First-principles data

| formula | symmetry | functional | remark | result |
|---|---|---|---|---|
| Al₃B₂Ru₄(100) surface | P4/mmm | RPBE | on (100), O next to Al and Ru, H to Ru | dissociative chemisorption energy of H₂O with fragments on neighbouring sites at the RPBE level -0.91 eV |
| FeNaNdO₆W | P2₁ | r2SCAN+U | - | formation energy of a surface O vacancy 5.02 eV |
| Sr7HgTi12O32 | Cm | hybrid DFT (HSE06) | - | atomic volume 13.1 Å3/atom |
| GeRuSr | P4/nmm | r2SCAN+rVV10 | - | formation energy -0.52 eV per atom |
| N₂Nb₃ | Immm | r2SCAN+rVV10 | - | computed band gap Eg 0.00 eV |
| AlGd₃O | P4/mbm | DFT (r2SCAN) | - | magnetization M 4.54 Bohr magnetons per atom |
| S₂Y(112) surface | P2₁/c | DFT (r2SCAN) | - | γ_surf 0.61 J m-2 |
| AlFe₇O₃₂P₈(10-2) surface | P1 | r2SCAN+U | - | γ_surf 0.49 J m-2 |
| Cs₂SSe(110) surface | Imm2 | the study of adsorption in HSE06 (starting from r2SCAN+rVV10's structures) | - | E_ads of CO (HSE06) -1.07 eV |
| Bi₂GaTe | P4/mmm | r2SCAN+rVV10 | - | formation energy 0.00 eV per atom |
| Cu₂KS₃ | Cmcm | HSEsol | - | formation energy -0.51 eV per atom |
| Ge₃PdY₃(20-1) surface | C2/m | DFT (r2SCAN) | - | r2SCAN molecular adsorption energy of H₂ -0.21 eV |